First-principles data

Formula; Symmetry; System; Functional; Remark; CBM effective mass [m_0]; experiment
Pb2AgCuS2F2; P-4m2; -; DFT (PBEsol); -; 0.79; -
CoIn2TiO6; R3; biaxially strained by +1.5% in the (0001) plane; DFT (PBEsol); doubtful: the gap is so narrow that the bands may be inverted; 1.49; -
CdTe; R-3m; -; rev-vdW-DF2; -; 0.12; CdTe (zincblende, F-43m): electron mass 0.11 m_e (300 K)
SrMgYTaO6; F-43m; -; vdW-DF-cx; -; 1.06; -
C6Al2Cl10N2S4; P-1; at 1.5 GPa; r2SCAN+D4; doubtful; 1.86; -
Cd3Zn4SSe6; Cm; uniaxial strain ∥ [010]: -0.75%; DFT (r2SCAN); -; 0.12; -
BeCd3SeTe3; Amm2; -; DFT (r2SCAN); -; 0.12; -
He; Im-3m; under 2 GPa; r2SCAN+D3(BJ); -; 1.05; -
GdAlH6; R-3m; -; DFT (PBEsol); doubtful; 7.95; -
Cs2SiF6; Fm-3m; -; DFT (LDA); -; 0.50; -
BaAt2; P-3m1; -; DFT (LDA); -; 0.24; -
Na5BiO5; C2/m; -; DFT (PBEsol); -; 0.36; -
pyrite-type TiO2; -; -; M06-SX; -; 0.76; TiO2 (anatase, I41/amd): electron mass 1 m_e (single crystal)
AgPbSeF; P4/nmm; -; DFT (LDA); doubtful; 0.31; -
CO2; P42/mnm; -; r2SCAN+D3(BJ); -; 0.70; -
Cs2NiIClBr2; Pm; -; DFT (r2SCAN); doubtful; 1.43; -
LiTaTe2; P6_3/mmc; -; hybrid DFT (HSE06); -; 0.39; -
Mg2CdZnTe4; Cm; uniaxial strain ∥ [001]: -1.5%; HLE17; -; 0.20; -
SrPbH2O2ClBr; P3m1; -0.8% uniaxial strain along [11-20]; MS1; -; 0.57; -
Cs3RbOCl2; Immm; -; AM05; -; 0.41; -
BaCu2O2; I4_1/amd; -; DFT (LDA); -; 0.34; -
COSe; R3m; +4.5% biaxial strain in the (10-10) plane; TASK; doubtful; 3.59; -
CsSrH3; Pm-3m; -; LAK; -; 0.47; -
β-Li3N; P6_3/mmc; shear strain of +4.5% between the [11-20] and [1-100] directions; DFT (PBEsol); -; 0.33; -